At the DD-RSH-CAM level, Zr replacing Y in La2Y2Lu2O9 [P-3m1] (sublattice concentration 1/6) shows a calculated maximum bandgap in the neighbourhood of the Fermi energy of 4.193 eV, a calculated HOMO-LUMO gap of 1.921 eV, a total spin moment per cell of 1 μ_B and a maximum local spin moment of 0.046 μ_B. At the PBEsol+DMFT level, Rb2CdNiF6 [Fm-3m] (remark: not the ground state) shows a max. long-lived d moment (PM state) of 1.928 μ_B and a largest unscreened (instantaneous) d-shell local moment of 1.946 μ_B. According to HSE06, the (100) MgPbS2 surface [C2/m] (thickness t = 14.0 Å) has a calculated band-gap energy of 1.81 eV. According to HSE06+D3(BJ), ZrS3 [P21/m] has a calculated maximum bandgap in the neighbourhood of the Fermi energy of 1.885 eV and a calculated HOMO-LUMO gap of 1.885 eV. Experiment gives ZrS3 (P21/m) an optical gap of 2.17 eV (monoclinic, single crystal, optical transmission). At the HSE06+D3(BJ) level, beta-GaS shows a calculated maximum bandgap in the neighbourhood of the Fermi energy of 2.397 eV and a calculated HOMO-LUMO gap of 2.397 eV. When it is measured, the band gap is 2.5 eV. At the HSE06 level, the (10-10) LuIrAl surface [P-62m] (thickness t = 12.0 Å) shows a N(E) within ~0.2 eV of E_F of 0.571 states/eV per atom. According to HISS, Nb4W2C5 [C2] has a N(E) within ~0.4 eV of E_F of 0.310 states/eV per atom. According to PBEsol, Ti5MoSi2 [P-4m2] has an E_form of -0.52 eV atom⁻¹. According to PET-OMAD-S (machine-learned potential), Zn2Pt3Si [R-3m] has a V/N of 15.2 Å3/atom. According to r2SCAN, PdSn2 [Fm-3m] has a unit cell dimension a of 6.487 Å. At the r2SCAN-L level, neutral H in an interstitial position in Ti2Si [P31m] (cell size N_atoms = 27) shows a N(E) within ~0.4 eV of E_F of 0.625 states/eV per atom. According to HSE06, Hf replacing Zr (8-fold site) in Zr4MnRh3 [P4/mmm] (sublattice concentration 1/16) has a N(E) within ~0.4 eV of E_F of 0.515 states/eV per atom. According to SevenNet-0 (machine-learned potential), a neutral P vacancy (site 2 of 4) in Al4P3As [Amm2] (32-atom cell, μ_i = μ_i(pure element)) has an E_form of 3.74 eV. According to SOGGA, Sn replacing Ga (site 2 of 3) in La2Rh3CuGa4 [P-4m2] (sublattice concentration 1/16) has a N(E) within ~0.4 eV of E_F of 0.689 states/eV per atom. According to PET-OMat-S (machine-learned potential), Gd substituting for Y in Y2NbIr3 [P63/mmc] (1 in 12) has a substitution energy of 0.13 eV. At the vdW-DF-cx level, the (001) Ti3Cu2O surface [P4132] (thickness t = 5.0 Å) (remark: doubtful: it includes the strain energy of another functional's geometry) shows a surface energy γ of 2.64 J/m².